DFT results

[DFT-LDA] Ti2MoAl3, (100)-oriented film, ~8 Å thick, indexed on the ordered crystal's axes, outermost Al replaced by Ge: N(E) within ~0.2 eV of E_F = 0.661 states/eV per atom
[GGA-PBEsol] tetragonal V2PtSi2 (space group P4/mbm), (100) slab, 9.3 Å thick film: specific surface energy = 2.5 J/m2
[PET-OMat-S (machine-learned potential)] orthorhombic Co3NiIn12 (space group Amm2): atomic volume = 21 Å³/atom
[MS-PBEl] tetragonal NiRh2S4 (space group I41/amd), cobalt substitutional on nickel, 1 of 4 replaced (remark: doubtful: it includes the strain energy of another functional's geometry): substitution energy = 0.3 eV